| crystal | symmetry | functional | density of states within about 0.4 eV of the Fermi energy [states/eV per atom] |
|---|---|---|---|
| TiWTaC3 | C2/m | PBE | 0.353 |